Calculated properties

InGaAlSb3 in Imm2
functional: MACE-MPA-0+D3(BJ) (machine-learned potential)
volume per atom: 30.6 Å3/atom

orthorhombic CoCuGaSb in Pmc2$_1$, -1% (001) biaxial strain
functional: SevenNet-l3i5 (machine-learned potential)
volume per atom: 15.7 Å3/atom

trigonal Ga$_4$Te$_2$SeS in P3m1, -1.2% (0001) biaxial strain
functional: PBEsol0
calculated minimum direct band gap: 1.639 eV

Sc3AlN in Pm-3m, on the lattice of Sc3InN
functional: LDA
Voigt-Reuss-Hill Poisson ratio ν$_{VRH}$: 0.178
longitudinal wave velocity of the polycrystalline aggregate: 8.112 km s⁻¹
isotropic aggregate V$_S$: 5.078 km s⁻¹
Debye temperature Θ$_D$ from the average sound velocity: 650.0 K

trigonal GeSi$_2$C$_2$Sn in P3m1
functional: PBEsol
heat of formation: 0.38 eV atom⁻¹

Tl in P63/mmc
functional: LDA
remark: without LO-TO splitting
highest optical phonon frequency at Γ: 94 1/cm

hexagonal lanthanum(III) oxide, -2.4% (0001) biaxial strain
functional: PBE
lowest optical-branch frequency at the BZ center (negative for an imaginary mode): 98.40 1/cm

wurtzite CdTe in P63mc, -0.8% biaxial strain in the (0001) plane
functional: Stillinger-Weber (force field)
strain-induced change in total energy: 0.763 meV/atom
average of the two in-plane principal stresses (tension taken as positive): -0.459 GPa